First-principles data

| Formula | System | Functional | Remark | Result |
|---|---|---|---|---|
| amorphous GaZnO_x (Ga/Zn = 5/1) | Ga atom (bonded to 4 O; 3.41 Å from the defect) at an O vacancy holding one H (charge -1; as H on metal; the missing O was bonded to 3 Ga; nearest metals Ga at 1.6 Å, Ga at 2.1 Å, Ga at 2.2 Å, Zn at 3.2 Å and Ga at 3.6 Å) | LAK on r2SCAN geometries | such values missed their lab check; a learned potential made the glass; metals trap two of the electrons | quadrupole coupling C_Q of ⁷¹Ga -21.7 MHz |
| amorphous GaZnO_x (Ga/Zn = 1/1) | Ga atom (bonded to 4 O; 4.00 Å from the defect) at an O vacancy with one H 3.9 Å away (charge -1; as H on metal; the missing O was bonded to 3 Ga; the metals nearest to the vacant site are Ga at 1.3 Å, Ga at 1.5 Å, Zn at 1.8 Å, Zn at 3.2 Å and Zn at 3.3 Å) | r2SCAN | such values missed their lab check; a learned potential made the glass; metals trap two of the electrons | quadrupole coupling C_Q of ⁷¹Ga 18.6 MHz; field-gradient asymmetry η 0.74 |
| amorphous In-Ga oxide (In:Ga = 1:2) | Ga atom (bonded to 4 O; 3.69 Å from the defect) at an O vacancy (charge +2; the missing O was bonded to 1 In and 2 Ga; nearest metals Ga at 2.1 Å, Ga at 2.2 Å, In at 2.9 Å, In at 3.3 Å and Ga at 3.4 Å) | HSE06 on r2SCAN geometries | such values missed their lab check; a learned potential made the glass | quadrupole coupling C_Q of ⁷¹Ga 16.7 MHz |
| amorphous InGaO_x (In/Ga = 1/5) | Ga atom (neighbours O at 1.86, 1.86 and 1.87 Å; H at 1.53 Å; nearest metal Ga at 2.94 Å; 1.53 Å from the defect) at an O vacancy holding one H (charge -1; as H on metal; the missing O was bonded to 3 Ga; nearest metals Ga at 1.8 Å, Ga at 1.8 Å, Ga at 2.0 Å, Ga at 3.3 Å and Ga at 3.6 Å) | LAK on r2SCAN geometries | such values missed their lab check; a learned potential made the glass; metals trap two of the electrons, and in HSE06 such forms are almost never as stable as charge +1; the sign means little, as η is near 1 | quadrupole coupling C_Q of ⁷¹Ga 30.9 MHz; field-gradient asymmetry η 0.98 |
| amorphous Ga-Zn oxide (Ga:Zn = 2:1) | Ga atom (bonded to 5 O; to 4 O without the defect; 3.35 Å from the defect) at interstitial H (charge -1; as H on metal; nearest metals Ga at 1.6 Å, Zn at 1.8 Å, Zn at 3.0 Å, Ga at 3.4 Å and Ga at 3.4 Å) | LAK on r2SCAN geometries | such values missed their lab check; a learned potential made the glass; usually not the lowest form at this charge | quadrupole coupling C_Q of ⁷¹Ga 12.0 MHz |
| amorphous oxide with a metal composition of In:Ga:Zn = 2:3:1 | Ga atom (with a share of the trapped electrons; neighbours O at 1.87, 1.91 and 1.94 Å; nearest metal Ga at 2.39 Å; 4.64 Å from the defect) at interstitial H (charge -1; as a hydroxyl; nearest metals Ga at 2.3 Å, Zn at 2.5 Å, In at 2.6 Å, Ga at 3.1 Å and In at 3.1 Å) | HSE06 on r2SCAN geometries | such values missed their lab check; a learned potential made the glass; metals trap two of the electrons, and in HSE06 such forms are almost never as stable as charge +1; includes a lasting rearrangement of the glass | quadrupole coupling C_Q of ⁷¹Ga -28.2 MHz; field-gradient asymmetry η 0.46 |
| amorphous form of Ga2O3 | Ga atom (bonded to 4 O; to 5 O without the defect; 2.78 Å from the defect) at interstitial H (charge -1; as a hydroxyl; nearest metals Ga at 2.4 Å, Ga at 2.6 Å, Ga at 2.6 Å, Ga at 2.7 Å and Ga at 2.8 Å) | HSE06 on r2SCAN geometries | such values missed their lab check; a learned potential made the glass; metals trap two of the electrons; includes a lasting rearrangement of the glass | quadrupole coupling C_Q of ⁷¹Ga 8.2 MHz |
| amorphous oxide with a metal composition of In:Ga:Zn = 3:2:1 | Ga atom (bonded to 5 O at 1.89 to 2.07 Å), quenched structure 8, no defects | LAK on r2SCAN geometries | such values missed their lab check; a learned potential made the glass | quadrupole coupling C_Q of ⁷¹Ga 6.5 MHz |
| amorphous InGaO_x (In/Ga = 1/1) | Ga atom (bonded to 5 O at 1.84 to 2.24 Å), quenched structure 5, no defects | r2SCAN with semicore states | such values missed their lab check; a learned potential made the glass | quadrupole coupling C_Q of ⁷¹Ga -18.0 MHz |
| amorphous In-Ga-Zn oxide (In:Ga:Zn = 1:4:1) | Ga atom (neighbours O at 1.85, 1.89 and 1.93 Å; H at 1.55 Å; nearest metal Zn at 3.10 Å; 1.55 Å from the defect) at an O vacancy holding two H (charge 0; as two H on metals; the missing O was bonded to 2 Ga and 1 Zn; nearest metals Ga at 1.8 Å, Ga at 2.4 Å, Zn at 2.6 Å, Ga at 3.0 Å and Ga at 3.6 Å) | r2SCAN | such values missed their lab check; a learned potential made the glass; includes a lasting rearrangement of the glass | quadrupole coupling C_Q of ⁷¹Ga -28.6 MHz; field-gradient asymmetry η 0.45 |